First-principles data

compound; case; theory; core-level Mo 3d5/2 binding energy (from the Fermi level, calibrated to one measured line) [eV]; core-level Mo 3d5/2 binding-energy shift (relative to the substrate's own line) [eV]
0.5 ML O(3-fold hollow)/Mo(110)-(2×1); "surface Mo atom (bonded to 2 O and 10 Mo, and to O and C of the adsorbate; 0.9 Å below the adsorbate-free surface's top heavy atom) beside intact adsorbed CO2, coverage 0.89 × 10¹⁴ cm⁻²"; PBEsol ΔSCF on r²SCAN+rVV10 geometries; 228.46; 0.57